Calculated properties

Formula, Case, Method, Remark, Result
the gas-phase reaction SiCl3(NHiPr) → SiHCl3 + HN=CMe2, -, PBE0-D3(BJ), not checked against measurements, activation enthalpy at 298 K (one step) 269.2 kJ/mol; activation entropy at 298 K and 1 bar (one step) -10 J/(mol K)
the gas-phase reaction Pb(OtBu)4 → Pb(OH)(OtBu)3 + Me2C=CH2, -, PBE0-D3(BJ)//ωB97M-V, not checked against measurements, activation enthalpy at 298 K (one step) 223.5 kJ/mol
gas-phase reaction AlH2(CH3O) → AlH3 + HCHO, -, ωB97M-V//PBE0-D3(BJ), this method missed its lab check on main-group barriers; the saddle lies below the separated products, activation enthalpy at 298 K (one step) 183.4 kJ/mol
gas-phase reaction Ru(EtCp)(dmpd) + C6H5OH → Ru(OC6H5)(EtCp) + Hdmpd, "second reactant: a molecular model of a phenolic hydroxyl; surface modeled: an oxidised carbon mask, or a resist; Hdmpd: 2,4-dimethyl-1,3-pentadiene, dmpd: 2,4-dimethylpentadienyl", r²SCAN-D4//ωB97X-D3(BJ), "not checked against measurements; the saddle lies below the separated products; part of the path wasn't followed, so the barrier may be higher", "activation enthalpy at 298 K (from separated reactants, singlet path) 41.6 kJ/mol"
the gas-phase reaction Ru(EtCp)(dmpd) + NH3 → Ru(EtCp)(NH2) + Hdmpd, "dmpd: 2,4-dimethylpentadienyl", r²SCAN-D4//PBE0-D3(BJ), not checked against measurements; the saddle lies below the separated products; the barrier from the reactants' complex may be much higher, "activation enthalpy at 298 K (one step, from separated reactants) 70.3 kJ/mol"